Calculated properties

With HSEsol, we obtain for an Al-on-Si substitution (9-fold site) in ZrTaIr2Si2 [P21/m] (site fraction 1/8) a density of states within about 0.4 eV of the Fermi energy of 0.370 states/eV per atom.